Li<sub>3</sub>Lu<sub>2</sub>ScTe<sub>6</sub> (P-31m) | r²SCAN | low-frequency dielectric constant: 19
CaBiO<sub>3</sub> (R3) | r2SCAN+D3(BJ)-ATM | low-frequency dielectric constant: 18
MgSbSe<sub>2</sub>I (C2/m) | PBEsol | low-frequency dielectric constant: 28
Rb<sub>2</sub>AuCuSe<sub>2</sub> (C2/m), +2% [001] uniaxial strain | r²SCAN | low-frequency dielectric constant: 7
B2 KH, -2.4% (001) biaxial strain | r²SCAN | low-frequency dielectric constant: 9
MgZnGeS4 (I-4), -1.2% uniaxial strain along [110] | r²SCAN | low-frequency dielectric constant: 8
CsRb<sub>2</sub>BiF<sub>6</sub> (R3), +0.5% (0001) biaxial strain | PBEsol | low-frequency dielectric constant: 7
MgCN<sub>2</sub> (R-3m), under +1.5% shear between [11-20] and [1-100] | PBEsol | low-frequency dielectric constant: 8
CdGa<sub>2</sub>O<sub>4</sub> (P-42m) | r²SCAN | low-frequency dielectric constant: 8
Sc2InAlGaN5 (Cm) | r²SCAN | low-frequency dielectric constant: 65
ThOsH<sub>6</sub> (R-3m), at a pressure of 4 GPa | r²SCAN | low-frequency dielectric constant: 39
Ba<sub>3</sub>Mg<sub>3</sub>SbAs<sub>2</sub>H<sub>3</sub> (R3) | r²SCAN | low-frequency dielectric constant: 14
Bi<sub>2</sub>O<sub>2</sub>ClI (P4mm) | PBEsol | low-frequency dielectric constant: 43
Na<sub>2</sub>HgBr<sub>3</sub>Cl (Amm2) | PBEsol | low-frequency dielectric constant: 8
Mg<sub>2</sub>Zn<sub>3</sub>Se<sub>4</sub>Te (Imm2), at a pressure of 6 GPa | PBEsol | low-frequency dielectric constant: 9
Cs2MgH4 (I4/mmm) | PBEsol | low-frequency dielectric constant: 9
Mg<sub>6</sub>Se<sub>2</sub>TeS<sub>3</sub> (P1) | r²SCAN | low-frequency dielectric constant: 7
BPO4 (F-43m) | r²SCAN | low-frequency dielectric constant: 5
K<sub>2</sub>ScInO<sub>4</sub> (P2/m) | PBEsol | low-frequency dielectric constant: 15
Li<sub>2</sub>BaGeO<sub>4</sub> (I-42m) | r²SCAN | low-frequency dielectric constant: 10
MgLa<sub>2</sub>SiO<sub>6</sub> (R-3) | LDA+U | low-frequency dielectric constant: 24
NaGeAs (R3m) | PBEsol (remark: doubtful) | low-frequency dielectric constant: 17
BaZrO<sub>3</sub> (R-3) | r2SCAN+D3(BJ) | low-frequency dielectric constant: 15; vs lab value: BaZrO3 (cubic perovskite, Pm-3m): static permittivity 43
Rb<sub>2</sub>ThAu<sub>2</sub>S<sub>4</sub> (C2/m) | r²SCAN (remark: doubtful) | low-frequency dielectric constant: 13
La3YO8 (Cm) | PBEsol | low-frequency dielectric constant: 16
BaCaGa<sub>4</sub>O<sub>8</sub> (Imm2), at a pressure of 5 GPa | PBEsol | low-frequency dielectric constant: 11
ScInAl<sub>2</sub>N<sub>4</sub> (P2/m) | PBEsol | low-frequency dielectric constant: 32
NaNCO (R-3), at 4 GPa | PBEsol | low-frequency dielectric constant: 4
Ba<sub>2</sub>TlNbO<sub>6</sub> (I4/m) | r²SCAN | low-frequency dielectric constant: 39
Rb<sub>4</sub>HgSb<sub>2</sub> (R-3m) | PBEsol (remark: doubtful) | low-frequency dielectric constant: 9
YSc<sub>3</sub>O<sub>8</sub> (Cm), under biaxial strain of +1.6% in the (010) plane, other dimensions fixed | r²SCAN | low-frequency dielectric constant: 14
Ba₃HfZrSnO₉ (No. 156) | r²SCAN | low-frequency dielectric constant: 28